First-principles data

| Crystal | Space group | System | Theory | Remark | Effective mass of electrons [m_0] |
|---|---|---|---|---|---|
| TaNbO5 | Pm | - | r²SCAN | doubtful | 0.59 |
| In8AsP3Sb4 | C2 | - | LAK | - | 0.05 |
| t-ZrO2 | - | - | rSCAN | - | 0.83 |
| InAl4P4Sb | R3m | (0001) in-plane biaxial strain of +2% | r²SCAN-L | - | 0.39 |
| Cu2Ga2SiGeSe8 | C2 | - | GGA-PBEsol | - | 0.18 |
| Sn2Zr2S7Se | P3m1 | - | GGA-PBEsol | - | 0.65 |
| C8H16N2O8S2 | P-1 | [001] axis strained uniaxially by -1.5% | HISS | doubtful | 3.68 |
| Al7P6Sb | Cm | under 2 GPa | r²SCAN | doubtful | 0.32 |
| KB2AsO6 | R-3 | constrained to the KB2SbO6 lattice | SCAN | - | 1.07 |
| Cs2AgAuSe2 | P-6m2 | - | HSE12 | doubtful: the gap is so narrow that the bands may be inverted | 0.03 |
| Bi2SeO6 | Ccce | - | GGA-PBEsol | - | 0.47 |
| LaHfNO2 | Pmma | - | GGA-PBEsol | doubtful: two programs disagree under PBEsol | 0.51 |